DFT results

Formula & Symmetry & Case & Method & Remark & Result & lab value \\
\hline
Ta₂CrIr & #123 & -3.6% biaxial strain in the (001) plane & PET-OMAD-S (machine-learned potential) & - & volume 14.8 Å³ per atom & - \\
MgIn₃O & #221 & on the lattice of MgY3O & r²SCAN & without LO-TO splitting & highest zone-center phonon 126 cm⁻¹ & - \\
CsTlSnF₆ & #149 & - & vdW-DF3-opt2 & - & electron effective mass 2.03 electron masses & - \\
rock-salt SrO & #225 & +1.5% uniaxial strain along [001] & GGA-PBEsol & - & energy relative to the unstrained cell 1.757 meV/atom; uniaxial stress, positive in tension 2.237 GPa & - \\
Ga₅AlP₄As₂ & #156 & -1% uniaxial strain along [11-20] & GGA-PBEsol & - & lowest optical phonon at the zone centre (negative if imaginary) 40.89 cm⁻¹ & - \\
Sc2MnNiAu8 & I4/mmm & - & GGA-PBEsol & - & lowest optical phonon at the zone centre (negative if imaginary) 32.36 cm⁻¹ & - \\
Cd₂LaZn₃ & #191 & - & GGA-PBEsol & - & density of states within about 0.2 eV of the Fermi level 0.414 states/eV per atom; shear modulus (Hill average) 36.73 GPa; Young's modulus (Hill average) 94.53 GPa; elastic constant C11 111.9 GPa; elastic constant C12 57.37 GPa; elastic constant C13 47.20 GPa & - \\
BeZnSnSiAs4 & I-4 & - & HSE & - & highest zone-centre vibration of the computed cell 493.2 cm⁻¹; energy of mixing from Be2SnSiAs4 and Zn2SnSiAs4 in the I-4 structure 22.39 meV/atom & - \\
ScAlN₂ & #141 & at 8 GPa & PET-OMat-S (machine-learned potential) & - & volume 9.8 Å³ per atom & - \\
InAlPSb & #160 & -1.2% uniaxial strain along [1-100] & HSE & - & volume 27.2 Å³ per atom & - \\
In4GaAsSb4 & Imm2 & - & HSE & - & computed smallest direct gap 0.183 eV & - \\
Ti₄AlGe & #97 & - & GGA-PBEsol & - & bulk modulus 126 GPa & - \\
CsH₂I & #59 & +2.4% biaxial strain in the (001) plane, other dimensions held & PET-OMAD-S (machine-learned potential) & - & energy relative to the unstrained cell 2.131 meV/atom; mean in-plane stress, positive in tension 0.448 GPa & - \\
Sc2O2Te & P-3m1 & - & RPA@r2SCAN & doubtful: it includes the strain energy of another functional's geometry & formation energy -2.92 eV per atom & - \\
LiCu2PSe4 & I-42m & - & vdW-DF-cx & - & volume 21.6 Å³ per atom & - \\
Zn₇Se₆Te & #44 & - & r²SCAN & - & hole mass (harmonic mean over directions) 0.339 m_e & - \\
CdCN2 & R-3m & - & RPA@r2SCAN & - & formation energy 0.11 eV per atom & - \\
CuHg₂InSe₄ & #82 & +1% biaxial strain in the (001) plane & r²SCAN & - & energy relative to the unstrained cell 0.789 meV/atom; mean in-plane stress, positive in tension 0.471 GPa & - \\
Y₄HfZrP₆ & #65 & - & vdW-DF2 & - & formation energy -1.51 eV per atom & - \\
ZrNiCuAl & #186 & - & GGA-PBEsol & without LO-TO splitting & highest zone-center phonon 340 cm⁻¹ & - \\
CdInAsS & R3m & -0.75% uniaxial strain along [0001] & LDA & - & computed band gap 0.00 eV & - \\
PtNi & #166 & +1% biaxial strain in the (11-20) plane & HSE & - & computed band gap 0.00 eV & unstrained Pt0.5Ni0.5 (alloy, disordered fcc, Fm-3m): band gap 0 eV (a metal, no gap) \\
Cs2CaSe2 & Ibam & - & PET-OMAD-S (machine-learned potential) & - & volume 40.5 Å³ per atom & - \\
Na2TlInBr4 & P2/m & - & MACE-MPA-0 (machine-learned potential) & - & formation energy -1.29 eV per atom & - \\
Al₅AsSb₄ & #160 & - & HSE & - & formation energy -0.33 eV per atom & - \\
KSnGaF₆ & #149 & - & GGA-PBEsol & - & electron effective mass 0.66 electron masses & - \\
RbScGeBr₆ & #149 & - & LDA & - & hole mass (harmonic mean over directions) 2.699 m_e & - \\
Cd₂I₃Cl₃ & #5 & - & N12 & - & formation energy -0.66 eV per atom & - \\
AuCu₆Si & #187 & - & r2SCAN+rVV10 & doubtful & density of states within about 0.2 eV of the Fermi level 0.315 states/eV per atom & - \\
BaLaIn₂ & #123 & - & GGA-PBEsol & without LO-TO splitting & highest zone-center phonon 105 cm⁻¹ & - \\
TiSi & Cmcm & - & OFR2 & - & computed band gap 0.00 eV & TiSi (Pnma): band gap 0 eV (metallic, no gap) \\
CaMnSiCO₆ & #146 & - & r²SCAN & - & highest zone-centre vibration of the computed cell 1372 cm⁻¹; largest spin moment on one atom 4.398 μB; energy of mixing from CaMnC2O6 and CaMnSi2O6 in the R-3 structure 31.70 meV/atom & - \\